CeCrHN<sub>2</sub> [P4/mmm, #123] / r²SCAN / electron density of states mass: 1.8 m_e / effective density of conduction states at 300 K: 6.3e+19 per cm³ / distance to the next conduction band of its spin: 0.08 eV / hole mass: 6.1 m_e / hole density of states mass: 14 m_e / effective density of valence states at 300 K: 1.4e+21 per cm³
NbFe$_2$Pt$_3$ [P4/mmm] / r²SCAN / mean Bader basin volume (Nb): 12.8 Å³ / mean Bader basin volume (Fe): 10.3 Å³ / mean Bader basin volume (Pt): 18.2 Å³